rhombohedral CuYOS(11-20) surface [No. 160], slab thickness = 9.5 Å | GGA-PBEsol | surface energy γ 0.99 J/m^2
α-quartz germanium oxide(0001) surface [No. 154], slab thickness = 9.5 Å | MACE-MPA-0 (machine-learned potential) | surface energy γ 0.49 J/m^2
YFe2Si2 [I4/mmm], (100) surface, 7.8 Å film | SevenNet-l3i5 (machine-learned potential) | surface energy γ 1.88 J/m^2
orthorhombic BaAg2TiS4(010) surface [No. 23], slab thickness = 7.0 Å | r2SCAN+SOC (remark: doubtful: it includes the strain energy of another functional's geometry) | surface energy γ 0.26 J/m^2
tetragonal ordered AlP0.5As0.5(100) surface [No. 115], slab thickness = 9.9 Å | PET-MAD-S 1.6 (machine-learned potential) | surface energy γ 0.92 J/m^2
tetragonal Nb2WCrN2(110) surface [No. 99], slab thickness = 6.5 Å | optB88-vdW (remark: doubtful: it includes the strain energy of another functional's geometry) | surface energy γ 2.57 J/m^2
rhombohedral ThPb(11-20) surface [No. 166], slab thickness = 3.5 Å | GGA-PBEsol | surface energy γ 1.07 J/m^2
MgAs2O6 [P42/mnm], (100) surface, 6.7 Å film | r²SCAN (remark: doubtful: it includes the strain energy of another functional's geometry) | surface energy γ 0.69 J/m^2